Calculated properties

formula; symmetry; system; theory; remark; result
TaWGe; P4/nmm; -; DFT (r2SCAN); -; "density 14.80 g/cm³; mean distance to the nearest neighbour 2.635 Å; lattice constant a 3.750 Å; lattice constant c 6.981 Å; mean distance from the W site to its 8 nearest neighbours 2.681 Å"
Pb₂Na₂Se₃; #12; -; PET-OMat-S (machine-learned potential); -; bulk modulus 21 GPa
Ta4Co3; P6/mmm; -; EAM (force field); without LO-TO splitting; highest zone-center phonon 345 cm⁻¹
CdNaCsS₂; #119; -; DFT (PBEsol); -; "lowest optical phonon at the zone centre (negative if imaginary) 40.81 cm⁻¹; mean electronic relative permittivity 4.773; long-wavelength refractive index (mean over directions) 2.185"
Cd3BeS2Se2; R3m; -; DFT (r2SCAN); -; lowest optical phonon at the zone centre (negative if imaginary) 27.33 cm⁻¹
AlIn₂NP₂; #119; -; PET-OMAD-S (machine-learned potential); -; formation energy -0.18 eV per atom
TaIr; P4/mmm; -; r²SCAN-L; -; formation energy -0.60 eV per atom
Ag2MnGeS4; I-4; -; hybrid DFT (HSE06); -; formation energy -0.56 eV per atom
HgCu₂SiS₄; #121; -; GW (G₀W₀@r²SCAN); -; computed band gap 1.06 eV
CaFe2O4-type In₂SrO₄; -; +2.4% uniaxial deformation along [001]; PET-MAD-S 1.6+D3(BJ) (machine-learned potential); -; "energy relative to the unstrained cell 4.381 meV/atom; uniaxial stress, positive in tension 4.445 GPa"
PtTi₂ScN; #140; -; PBEsol+DMFT; -; computed band gap 0.00 eV
AlScSi; #63; -; DFT (r2SCAN); -; "lattice constant a 3.887 Å; lattice constant b 9.688 Å; lattice constant c 5.476 Å; density 3.222 g/cm³; mean distance to the nearest neighbour 2.640 Å"